Calculated properties

- BaNS4V3 in C2/m, monoclinic, transition: Néel: r²SCAN linear response Curie-Weiss temperature by linear response 226 K